Simulation summary

C2H12GaN2O11P3 (Cc, monoclinic) was studied in r2SCAN+rVV10, where its 2p orbital population per N atom (occupied states) equals 3.9, its band center ε_2p − E_VBM of occupied N states equals -6.91 eV, its 1s orbital population per H atom (occupied states) equals 0.5, its band center ε_1s − E_VBM of occupied H states equals -6.19 eV, its 4s orbital population per Ga atom (occupied states) equals 0.5 and its band center ε_4s − E_VBM of occupied Ga states equals -7.47 eV.
CuIr2O6 (P42/mnm, tetragonal) was studied in r2SCAN+U, where its 3d orbital population per Cu atom (occupied states) equals 9.1, its occupied Cu 3d band centre relative to E_F equals -4.21 eV, its 5d orbital population per Ir atom (occupied states) equals 6.4, its occupied Ir 5d band centre relative to E_F equals -4.26 eV, its 2p orbital population per O atom (occupied states) equals 4.9 and its occupied O 2p band centre relative to E_F equals -4.68 eV.
Within r2SCAN, Ti6MoRu5 (Immm, orthorhombic) is found to have a 3d orbital population per Ti atom (occupied states) of 2.8, an occupied Ti 3d band centre relative to E_F of -2.12 eV, a 4d orbital population per Mo atom (occupied states) of 5.6, an occupied Mo 4d band centre relative to E_F of -1.68 eV, a 4d orbital population per Ru atom (occupied states) of 7.4 and an occupied Ru 4d band centre relative to E_F of -2.57 eV.
Within r2SCAN, YRuRhP2 (I-4m2, tetragonal) is found to have a 4d orbital population per Y atom (occupied states) of 2.2, an occupied Y 4d band centre relative to E_F of -3.45 eV, a 4d orbital population per Ru atom (occupied states) of 7.5, an occupied Ru 4d band centre relative to E_F of -3.21 eV, a 4d orbital population per Rh atom (occupied states) of 8.3 and an occupied Rh 4d band centre relative to E_F of -3.82 eV.
RbSeO2F (P21/m, monoclinic) was studied in r2SCAN, where its 2p orbital population per F atom (occupied states) equals 5.6 and its band center ε_2p − E_VBM of occupied F states equals -3.59 eV.
YCuSnS3 (Cmcm, orthorhombic) was studied in r2SCAN, where its 4d orbital population per Y atom (occupied states) equals 1.9, its 3d orbital population per Cu atom (occupied states) equals 9.7, its band center ε_3d − E_VBM of occupied Cu states equals -2.14 eV, its 5s orbital population per Sn atom (occupied states) equals 1.9, its band center ε_5s − E_VBM of occupied Sn states equals -5.76 eV and its 5p orbital population per Sn atom (occupied states) equals 1.4.
ordered Sr2.5Ca1.5Co3FeO12 (P1, triclinic) was studied in r2SCAN+U, where its 3d orbital population per Co atom (occupied states) equals 6.8, its occupied Co 3d band centre relative to E_F equals -5.01 eV, its 3d orbital population per Fe atom (occupied states) equals 5.6, its occupied Fe 3d band centre relative to E_F equals -5.87 eV, its 2p orbital population per O atom (occupied states) equals 5.1 and its occupied O 2p band centre relative to E_F equals -2.62 eV.
Within r2SCAN+rVV10, Rb7H5Se (Cmcm) is found to have a 4p orbital population per Rb atom (occupied states) of 6.0, a band center ε_4p − E_VBM of occupied Rb states of -11.31 eV, a 1s orbital population per H atom (occupied states) of 1.6, a band center ε_1s − E_VBM of occupied H states of -1.28 eV, a 4p orbital population per Se atom (occupied states) of 5.4 and a band center ε_4p − E_VBM of occupied Se states of -0.64 eV.
silver orthoperiodate (R-3c, rhombohedral) was studied in r2SCAN, where its 4d orbital population per Ag atom (occupied states) equals 9.8, its band center ε_4d − E_VBM of occupied Ag states equals -2.37 eV, its 5p orbital population per I atom (occupied states) equals 1.5, its band center ε_5p − E_VBM of occupied I states equals -7.09 eV, its 2p orbital population per O atom (occupied states) equals 5.0 and its band center ε_2p − E_VBM of occupied O states equals -3.57 eV.
Zn2AsPO7 (Cm, monoclinic) was studied in r2SCAN, where its 3d orbital population per Zn atom (occupied states) equals 9.9, its band center ε_3d − E_VBM of occupied Zn states equals -4.19 eV, its 4s orbital population per As atom (occupied states) equals 0.5, its band center ε_4s − E_VBM of occupied As states equals -9.71 eV, its 4p orbital population per As atom (occupied states) equals 1.2 and its band center ε_4p − E_VBM of occupied As states equals -5.83 eV.
NH5VSe2O7 (P21/m) was studied in r2SCAN+U, where its 4p orbital population per Se atom (occupied states) equals 2.1, its band center ε_4p − E_VBM of occupied Se states equals -5.82 eV, its 2p orbital population per O atom (occupied states) equals 4.8 and its band center ε_2p − E_VBM of occupied O states equals -3.75 eV.
V6Mn5Ni (Immm, orthorhombic) was studied in r2SCAN, where its 3d orbital population per V atom (occupied states) equals 3.9, its occupied V 3d band centre relative to E_F equals -2.05 eV, its 3d orbital population per Mn atom (occupied states) equals 5.8, its occupied Mn 3d band centre relative to E_F equals -2.53 eV, its 3d orbital population per Ni atom (occupied states) equals 8.7 and its occupied Ni 3d band centre relative to E_F equals -2.65 eV.
Within r2SCAN, Rb2Al2O(AsO4)2 (P-1, triclinic) is found to have a 4p orbital population per Rb atom (occupied states) of 6.0, a band center ε_4p − E_VBM of occupied Rb states of -8.23 eV, a 3p orbital population per Al atom (occupied states) of 0.7, a band center ε_3p − E_VBM of occupied Al states of -3.36 eV, a 4s orbital population per As atom (occupied states) of 0.5 and a band center ε_4s − E_VBM of occupied As states of -8.34 eV.
La2GaSn (P21/m, monoclinic) was studied in r2SCAN, where its 4p orbital population per Ga atom (occupied states) equals 2.2, its occupied Ga 4p band centre relative to E_F equals -1.63 eV, its 5s orbital population per Sn atom (occupied states) equals 1.3, its occupied Sn 5s band centre relative to E_F equals -7.26 eV, its 5p orbital population per Sn atom (occupied states) equals 2.8 and its occupied Sn 5p band centre relative to E_F equals -1.97 eV.
Within r2SCAN, LiBa2AlSi2 (Ibam, orthorhombic) is found to have a 5p orbital population per Ba atom (occupied states) of 6.0, an occupied Ba 5p band centre relative to E_F of -14.11 eV, a 3p orbital population per Al atom (occupied states) of 2.2, an occupied Al 3p band centre relative to E_F of -4.12 eV, a 3p orbital population per Si atom (occupied states) of 3.9 and an occupied Si 3p band centre relative to E_F of -1.85 eV.
CeCoAl (C2/m) was studied in r2SCAN, where its 3p orbital population per Al atom (occupied states) equals 2.1 and its occupied Al 3p band centre relative to E_F equals -2.50 eV.
FrOH·H2O (Cmc21, orthorhombic) was studied in r2SCAN, where its 2p orbital population per O atom (occupied states) equals 5.1, its band center ε_2p − E_VBM of occupied O states equals -2.05 eV, its 1s orbital population per H atom (occupied states) equals 0.4 and its band center ε_1s − E_VBM of occupied H states equals -5.72 eV.
Pd5Pt2Cu (I4/mmm) was studied in r2SCAN, where its 4d orbital population per Pd atom (occupied states) equals 9.3, its occupied Pd 4d band centre relative to E_F equals -2.67 eV, its 5d orbital population per Pt atom (occupied states) equals 9.0, its occupied Pt 5d band centre relative to E_F equals -3.03 eV, its 3d orbital population per Cu atom (occupied states) equals 9.8 and its occupied Cu 3d band centre relative to E_F equals -1.97 eV.
Within r2SCAN, Cu7Ag3 (P4/mmm, tetragonal) is found to have a 3d orbital population per Cu atom (occupied states) of 9.8, an occupied Cu 3d band centre relative to E_F of -2.94 eV, a 4d orbital population per Ag atom (occupied states) of 9.9 and an occupied Ag 4d band centre relative to E_F of -4.88 eV.
Within r2SCAN+U, LuUO4 (R-3m, rhombohedral) is found to have a 5f orbital population per U atom (occupied states) of 2.5, a band center ε_5f − E_VBM of occupied U states of -2.21 eV, a 2p orbital population per O atom (occupied states) of 4.7 and a band center ε_2p − E_VBM of occupied O states of -3.70 eV.
ScRh5Zn4 (P4/mmm) was studied in r2SCAN, where its 3d orbital population per Sc atom (occupied states) equals 1.8, its occupied Sc 3d band centre relative to E_F equals -2.42 eV, its 4d orbital population per Rh atom (occupied states) equals 8.7, its occupied Rh 4d band centre relative to E_F equals -2.07 eV, its 3d orbital population per Zn atom (occupied states) equals 10 and its occupied Zn 3d band centre relative to E_F equals -6.74 eV.
Ba2VN3 (Cmcm, orthorhombic) was studied in r2SCAN, where its 5p orbital population per Ba atom (occupied states) equals 5.9, its band center ε_5p − E_VBM of occupied Ba states equals -12.25 eV, its 3d orbital population per V atom (occupied states) equals 3.3, its band center ε_3d − E_VBM of occupied V states equals -2.78 eV, its 2p orbital population per N atom (occupied states) equals 4.4 and its band center ε_2p − E_VBM of occupied N states equals -1.94 eV.
Mg2GaO2(BO3) (Pbam, orthorhombic) was studied in r2SCAN, where its 4s orbital population per Ga atom (occupied states) equals 0.5, its band center ε_4s − E_VBM of occupied Ga states equals -5.30 eV, its 4p orbital population per Ga atom (occupied states) equals 0.8, its band center ε_4p − E_VBM of occupied Ga states equals -3.35 eV, its 2p orbital population per B atom (occupied states) equals 1.0 and its band center ε_2p − E_VBM of occupied B states equals -4.42 eV.
Within r2SCAN, Sr2Pd3Al5 (Ibam) is found to have a 4d orbital population per Pd atom (occupied states) of 9.4, an occupied Pd 4d band centre relative to E_F of -3.57 eV, a 3p orbital population per Al atom (occupied states) of 2.3 and an occupied Al 3p band centre relative to E_F of -2.62 eV.